r2SCAN+rVV10 predicts that SnPb5S4Se2 (Cmmm, #65) has a mixing energy relative to Pb3S2Se and Sn3S2Se in the I4/mmm structure of -0.699 meV per atom.